We ran HSE06 hybrid DFT on MgCdSSe in Pmm2 (-3% (001) biaxial strain, out-of-plane dimension fixed) and found that its computed band gap is 2.9 eV.
We ran DFT (PBE) on TiSiC$_{2}$ in P3m1 (ordered P3m1 structure with 25% unlike-atom pairs) and found that its volume is 12 Å³/atom.